Simulation summary

Within r2SCAN, Sc₂Cd₃In₃ [Pmmm, #47] (elements: Cd and In) is found to have a ΔE for the lowest-energy Cd↔In site swap of -0.03 eV.